Calculated properties

compound & system & theory & remark & result \\
\hline
platinum cobaltate delafossite & - & r2SCAN + Boltzmann transport & this method missed its lab check & phonon-limited electrical resistivity along a at 295 K 2.35 μΩ cm; c-axis phonon-limited resistivity at 295 K 5170 μΩ cm; ρ$_{ph}$,avg at 295 K (average over directions) 3.52 μΩ cm \\
an O vacancy near the interface of amorphous La2O3 on amorphous HfO2 & 1.3 Å into the amorphous HfO2 from interface 1, at a site bonded to 3 Hf + 1 La & HSE & one site in one model; a metastable level; a nearby site is lower; a lower state of another sort isn't counted; includes a wider rearrangement of the stack; this method missed its lab check; includes rebonding & unrelaxed trap level (+1 → 0, initial-state geometry) above the valence band top of amorphous La$_2$O$_3$ 4.39 eV; E$_{relax}$ after vertical transition (+1 → 0) 0.98 eV; unrelaxed trap level (0 → +1, initial-state geometry) above the valence band top of amorphous La$_2$O$_3$ 2.26 eV; E$_{relax}$ after vertical transition (0 → +1) 1.15 eV; 1D configuration coordinate offset ΔQ, charge states +1/0 13.3 amu^½ Å \\